r2SCAN+U run on monoclinic CaMnO2Cl (C2/m) finished: energy above the hull (EAH) = 13 meV atom⁻¹, D_calc = 3.33 g/cm^3
r²SCAN run on MgRh2P (Pnma) finished: absorption cross section per unit volume of a small sphere in water from 400 to 700 nm = 19 μm²/μm³, absorption cross section per unit volume of a small sphere in water from 700 to 1350 nm = 5.9 μm²/μm³